DFT results

formula & space group & theory & energy of formation [eV per atom] \\
\hline
Zn2CaNa2Se4 & C2/m & r2SCAN+rVV10 & -1.26 \\